crystal & space group & case & method & remark & result & experimental value \\
\hline
MgZnO2 & I41/amd & -0.75% biaxial strain in the (001) plane & PBEsol on HSE06 bands with spin–orbit coupling & - & electron mobility at 300 K (mean over directions) 237.3 cm²/(V s); electron mobility at 300 K (in the strained plane, on average) 251.4 cm²/(V s); electron mobility at 300 K (normal to the strained plane) 209.3 cm²/(V s) & - \\
tetragonal ordered Cd0.5Zn0.5Se & P-4m2 & under biaxial strain of +2% in the (001) plane & PBEsol on HSE06 bands with spin–orbit coupling & doubtful & electron mobility at 300 K (mean over directions) 705.2 cm²/(V s); electron mobility at 300 K (in the strained plane, on average) 709.3 cm²/(V s); electron mobility at 300 K (normal to the strained plane) 696.9 cm²/(V s); hole mobility at 300 K (mean over directions) 42.62 cm²/(V s); hole mobility at 300 K (in the strained plane, on average) 42.55 cm²/(V s); hole mobility at 300 K (normal to the strained plane) 42.75 cm²/(V s) & - \\
rhombohedral BeZnSTe & R3m & ε_[0001] = -0.8%, uniaxial & PBEsol on HSE06 bands with spin–orbit coupling & - & electron mobility at 300 K (mean over directions) 116.2 cm²/(V s); electron mobility at 300 K (along the stress) 147.5 cm²/(V s); electron mobility at 300 K (across the stress, on average) 100.6 cm²/(V s); hole mobility at 300 K (mean over directions) 190.9 cm²/(V s); hole mobility at 300 K (along the stress) 71.34 cm²/(V s); hole mobility at 300 K (across the stress, on average) 250.7 cm²/(V s) & - \\
wurtzite BeO & P63mc & +1% uniaxial strain along [11-20] & PBEsol on HSE06 bands with spin–orbit coupling & - & electron mobility at 300 K (mean over directions) 460.8 cm²/(V s); electron mobility at 300 K (along the stress) 462.4 cm²/(V s); electron mobility at 300 K (across the stress, on average) 460.0 cm²/(V s) & - \\
tetragonal SrC2 & I4/mmm & under biaxial strain of -4.5% in the (001) plane & PBEsol on HSE06 bands with spin–orbit coupling & - & electron mobility at 300 K (mean over directions) 56.35 cm²/(V s); electron mobility at 300 K (in the strained plane, on average) 51.56 cm²/(V s); electron mobility at 300 K (normal to the strained plane) 65.94 cm²/(V s) & - \\
ScInGaN3 & P3m1 & - & PBEsol on HSE06 bands with spin–orbit coupling & - & electron mobility at 300 K (mean over directions) 292.4 cm²/(V s); electron mobility at 300 K (in the basal plane) 280.4 cm²/(V s); electron mobility at 300 K (along c) 316.2 cm²/(V s); electron mobility at 300 K (along the stress) 316.2 cm²/(V s); electron mobility at 300 K (across the stress, on average) 280.4 cm²/(V s); hole mobility at 300 K (mean over directions) 74.06 cm²/(V s) & - \\
YAgTe2 & C2/m & - & PBEsol on HSE06 bands with spin–orbit coupling & doubtful: a label or description may not fit the structure that was computed & electron mobility at 300 K (mean over directions) 34.39 cm²/(V s) & - \\
orthorhombic ordered Ga0.5Al0.5N & Pmc2_1 & - & PBEsol on HSE06 bands with spin–orbit coupling & - & electron mobility at 300 K (mean over directions) 959.8 cm²/(V s); electron mobility at 300 K (in the strained plane, on average) 1035 cm²/(V s); electron mobility at 300 K (normal to the strained plane) 809.9 cm²/(V s); hole mobility at 300 K (mean over directions) 40.02 cm²/(V s); hole mobility at 300 K (in the strained plane, on average) 32.75 cm²/(V s); hole mobility at 300 K (normal to the strained plane) 54.57 cm²/(V s) & Ga0.5Al0.5N (alloy, P63mc): electron mobility = 74 cm²/(V s) (film, 4.4e+18 carriers per cm³, n-type, Si-In co-doped); Ga0.5Al0.5N (alloy, wurtzite, P63mc): hole mobility = 2.7 cm²/(V s) (film, 2.2e+17 carriers per cm³, p-type, Mg-doped, on AlN/sapphire template) \\
orthorhombic SiS2 & Ibam & ε_[010] = -2.25%, uniaxial & PBEsol on HSE06 bands with spin–orbit coupling & - & electron mobility at 300 K (mean over directions) 80.44 cm²/(V s); electron mobility at 300 K (along the stress) 85.37 cm²/(V s); electron mobility at 300 K (across the stress, on average) 77.97 cm²/(V s); hole mobility at 300 K (mean over directions) 29.38 cm²/(V s); hole mobility at 300 K (along the stress) 10.95 cm²/(V s); hole mobility at 300 K (across the stress, on average) 38.60 cm²/(V s) & - \\
rhombohedral ordered Mg0.5Cd0.5O & R-3m & under biaxial strain of +1% in the (0001) plane & PBEsol on HSE06 bands with spin–orbit coupling & - & electron mobility at 300 K (mean over directions) 300.0 cm²/(V s); electron mobility at 300 K (in the strained plane, on average) 281.7 cm²/(V s); electron mobility at 300 K (normal to the strained plane) 336.5 cm²/(V s) & - \\
2H delafossite AgAlO2 & - & +2.25% [11-20]/[0001] shear strain & PBEsol on HSE06 bands with spin–orbit coupling & - & electron mobility at 300 K (mean over directions) 100.5 cm²/(V s) & - \\
Sr2Sn & Fm-3m & at 8 GPa & PBEsol on HSE06 bands with spin–orbit coupling & - & electron mobility at 300 K (mean over directions) 81.32 cm²/(V s); hole mobility at 300 K (mean over directions) 50.35 cm²/(V s) & - \\
Ga2BP3 & P3m1 & +1.2% uniaxial strain along [0001] & PBEsol on HSE06 bands with spin–orbit coupling & - & electron mobility at 300 K (mean over directions) 192.3 cm²/(V s); electron mobility at 300 K (along the stress) 200.3 cm²/(V s); electron mobility at 300 K (across the stress, on average) 188.4 cm²/(V s); hole mobility at 300 K (mean over directions) 464.3 cm²/(V s); hole mobility at 300 K (along the stress) 206.0 cm²/(V s); hole mobility at 300 K (across the stress, on average) 593.4 cm²/(V s) & - \\
monoclinic ordered Sc0.25In0.25Al0.5N & P2/m & under biaxial strain of +1% in the (001) plane & PBEsol on HSE06 bands with spin–orbit coupling & - & electron mobility at 300 K (mean over directions) 128.4 cm²/(V s); electron mobility at 300 K (in the strained plane, on average) 128.0 cm²/(V s); electron mobility at 300 K (normal to the strained plane) 129.3 cm²/(V s); hole mobility at 300 K (mean over directions) 78.62 cm²/(V s); hole mobility at 300 K (in the strained plane, on average) 41.14 cm²/(V s); hole mobility at 300 K (normal to the strained plane) 153.6 cm²/(V s) & - \\
cubic LiTiRuAs & F-43m & - & PBEsol on HSE06 bands with spin–orbit coupling & - & electron mobility at 300 K (mean over directions) 65.94 cm²/(V s); hole mobility at 300 K (mean over directions) 71.81 cm²/(V s) & - \\
monoclinic ordered In0.5Al0.5BN2 & Pm & ε_[001] = -1.5%, uniaxial & PBEsol on HSE06 bands with spin–orbit coupling & - & electron mobility at 300 K (mean over directions) 135.7 cm²/(V s); electron mobility at 300 K (along the stress) 171.2 cm²/(V s); electron mobility at 300 K (across the stress, on average) 117.9 cm²/(V s) & - \\